- monoclinic HfO₂, N(O)-S(O): r²SCAN (remark: N_O–S_O(+7) has rearranged away from the named sites; N_O–S_O(+7) may not be converged; N_O–S_O(+5) may not be converged; a level of N_O–S_O may be missing) transition level ε(7+/5+) measured from the VBM 0.19 eV
- Ag2GaAlO4 (P-3m1), Ag on Ga's site: HSE transition level ε(+/0) measured from the VBM 0.20 eV, transition level ε(+/0) measured down from the CBM 2.23 eV, transition level ε(0/−) measured from the VBM 1.51 eV, transition level ε(0/−) measured down from the CBM 0.91 eV
- Ga₂Si₂O₇ (P2₁/c), Si(Ga): r²SCAN with HSE06 band edges (remark: further charges may be stable) transition level ε(+/0) measured from the VBM 4.64 eV, transition level ε(+/0) measured down from the CBM 1.19 eV
- Ga₂Cu₂SeS₃ (C2), Cr(Cu): r²SCAN with HSE06 band edges transition level ε(+/0) measured from the VBM 0.93 eV, transition level ε(+/0) measured down from the CBM 1.01 eV
- zircon-type HfSiO₄, Si(Hf)-V(O): HSE transition level ε(2+/0) measured from the VBM 3.77 eV, transition level ε(2+/0) measured down from the CBM 3.47 eV, transition level ε(0/−) measured from the VBM 4.85 eV, transition level ε(0/−) measured down from the CBM 2.39 eV, transition level ε(−/2−) measured from the VBM 5.19 eV, transition level ε(−/2−) measured down from the CBM 2.05 eV
- rhombohedral GeTe, Oᵢ: r²SCAN+rVV10 with HSE06 band edges (remark: further charges may be stable) transition level ε(0/2−) measured from the VBM 0.06 eV, transition level ε(0/2−) measured down from the CBM 0.66 eV
- clinoenstatite (MgSiO₃), Mg(Si), reduced coordinates (0.05, 0.16, 0.82), position 4e: r²SCAN with HSE06 band edges transition level ε(2+/+) measured from the VBM 0.33 eV, transition level ε(2+/+) measured down from the CBM 6.39 eV, transition level ε(−/2−) measured from the VBM 2.94 eV, transition level ε(−/2−) measured down from the CBM 3.78 eV
- Hg₂MgSe₃ (Imm2), Nd(Hg): HSE (remark: 4f levels left out) transition level ε(+/0) measured from the VBM 0.97 eV, transition level ε(+/0) measured down from the CBM 0.00 eV